{"compound": "TiSi3O8", "space_group": "C2/m", "system": "on the lattice of GeSi3O8", "method": "GLLB-SC", "reciprocal of the direction-averaged inverse hole effective mass [m0]": 1.392}
{"compound": "Hf3Nb2C5", "space_group": "R-3m, No. 166", "system": "(0001) biaxial strain, ε = +2.4%", "method": "MACE-MPA-0 (machine-learned potential)", "volume per atom [Å^3/atom]": 12.5}
{"compound": "InAl2Sb3", "space_group": "P3m1, No. 156", "method": "DFT (LDA)", "polycrystalline shear modulus in the Voigt-Reuss-Hill approximation [GPa]": 26.90, "polycrystalline Young's modulus (Hill) [GPa]": 68.94, "single-crystal elastic constant C11 [GPa]": 93.22, "single-crystal elastic constant C12 [GPa]": 34.74, "single-crystal elastic constant C13 [GPa]": 29.45}
{"compound": "Pb2MnNiO5", "space_group": "Ima2, No. 46", "method": "PBE+U", "largest atomic spin magnetic moment [μB]": 3.830}